Computed values

r2SCAN+rVV10 on rescaled r2SCAN geometries predicts that He bound to the Al vacancy in trinickel aluminide in Pm-3m, no. 221 (He next to 12 Ni, including the vacancy's formation, He taken from He gas, removed Al referred to the pure element) (remark: not checked against measurements; run without spin, though r2SCAN would give the crystal moments) has an E_sol (no ZPE) of 5.52 eV and a solution energy including r2SCAN zero-point energy of 5.60 eV.
LC-ωPBE-D3(BJ)/SMD//B3LYP-D4 predicts that the reaction of HF with Zn(OH)(H2O)2–SeH (model compound for ZnSe) that cleaves the Zn–Se linkage in aqueous solution (3 further explicit waters, etchant at 1 mol/L, a path on which the metal first binds the new group) (remark: this method missed its lab check; the change with temperature is unreliable; the metal has fewer neighbors than in many solids, so may react far more easily than its film; the metal may hold too few waters; ωB97M-V's barriers on metals are below measured ones) has a log10(k_Eyring/s⁻¹) per bond at 80 °C with 1 mol/L etchant of 3.7.
r2SCAN+rVV10 gives the reaction O-H* + AlMe2(OiPr) → O-AlMe(OiPr)* + CH4 (first ligand exchange) on hydroxylated anatase TiO2(001) surface with a terminal OH density of 4.7 nm⁻² (1.28 nm² cell) a transition-state Bader charge of the reacting Al atom of 2.50 e and a transition-state Bader charge of the reacting C atom of -0.66 e.
LAK on r2SCAN geometries predicts that Mo-doped In2O3 (Ia-3, 4.8×10²⁰ cm⁻³, 1.56% of In sites substituted) (periodic array of neutral dopants, site beside 6 O, at the undoped r2SCAN lattice, site symmetry -3, no spin-orbit coupling) (remark: not checked against measurements; another form is close in energy, and other methods may prefer it; dopant states pin the Fermi level, so the carrier count is an estimate) has an E_F − E_C of 0.410 eV.
transition-state theory on RPBE//r2SCAN+rVV10 predicts that the etch step NF3(g) → F (on 1 In) + NF2 (on 1 As) (NF3 breaking its N-F bond) on (110) face of In0.5Ga0.5As with no preadsorbed species (1.46 nm² cell) (remark: not checked against measurements; the alloy is an ordered stand-in) has a base-10 logarithm of the reaction rate in s⁻¹ per unoccupied site, starting from the gaseous reactant at 1 Torr and 25 °C of -4.2, a base-10 logarithm of the reaction rate in s⁻¹ per unoccupied site, starting from the gaseous reactant at 1 Torr and 250 °C of -1.2 and a base-10 logarithm of the reaction rate in s⁻¹ per unoccupied site, starting from the gaseous reactant at 1 Torr and 600 °C of 0.5.
HSE06 on r2SCAN+rVV10 geometries predicts that Na-doped monoclinic Hf0.5Zr0.5O2 (P21/c) with Na on 6.25% of cation sites and charge-compensating vacancies on 4.69% of O sites (stress-free, one quasi-random Hf15Zr15Na2O61 cell) (remark: not checked against measurements) has a theoretical band gap (counting any defect levels) of 5.19 eV.
HISS gives a near-interface Si vacancy at nitrided SiO2 on the polar faces of 4H-SiC (3.2 Å into the 4H-SiC from interface 1, the Si face, (0001), of 4H-SiC against nitrided SiO2, at a site bonded to 4 C) (remark: one site in one model; the defect moves or rebonds away from this site; its rebonding leaves an atom further out short of a bond; a broken-symmetry spin state; the same calculation in HSE06 missed its lab check) a +1/0 CTL referenced to the 4H-SiC VBM of 2.10 eV.
LC-ωPBE-D3(BJ)/SMD//B3LYP-D4 gives the aqueous cleavage of the Si-Si bond of SiH-Si at a corner of a ten-atom cage cut from silicon and capped with H, as on a (111) face (a cluster model of silicon) by acid hydrolysis with H3O⁺ (3 further explicit waters, etchant at 1 mol/L, an alternative to the lowest path found, dissociative path) (remark: this method missed its lab check; rough, as a constrained structure stands in for a saddle; probably too high, as the hydronium must stay beside the bond) a largest free energy barrier at 25 °C measured from the reactants or any preceding minimum of 220.4 kJ mol⁻¹.
r2SCAN predicts that the Ta_Hf–Ba_Hf complex in m-hafnium oxide (net spin 0 μB at charge -1 and 1 μB at charge -2) (remark: such values missed their lab check) has a relaxation energy in charge state -1, from the equilibrium geometry of charge state -2 of 0.86 eV, a Huang–Rhys S of the final charge state -1 after a vertical transition at the geometry of charge state -2 of 22, an effective phonon energy ħΩ in charge state -1, along the -1/-2 configuration coordinate of 31 meV and an effective phonon energy ħΩ in charge state -2, along the -1/-2 configuration coordinate of 29 meV.
harmonic transition-state theory on rev-vdW-DF2 gives the dissociation of adsorbed N2H4 into adsorbed NH2NH and H on N(CH3)2-precovered Mo(110) (2.7 N(CH3)2 per nm²) (1.12 nm² cell) (remark: this method missed its lab check on clean surfaces' barriers; any barrier to entering the layer is left out) a log₁₀ of the reaction probability per gas-surface collision at 300 °C, without blocking by the layer of 0.0.
PBEsol on r2SCAN geometries predicts that Bi migration by the vacancy mechanism in Mo3Si in Pm-3n (on Mo's site, paired with a vacancy of Mo) (remark: not checked against measurements; an upper bound; activation energies built on it missed their lab check) has a migration barrier E_m (∥ [010]) of 3.71 eV, an upper bound on the migration barrier for three-dimensional diffusion of 3.78 eV and an energy of the highest solute–vacancy exchange transition state above the lowest-energy solute–vacancy pair of 2.17 eV.
HSE06 at r2SCAN's lattice predicts that the C_i–As_C complex in cubic diamond (carbon) (charge -1, Cs symmetry, local vibrational mode: the 3rd highest of 5 found about its light atoms, mostly of atoms other than the defect's C) (remark: the defect has a further local mode, which wasn't calculated) has a vibrational frequency in the harmonic approximation of 1482 cm-1.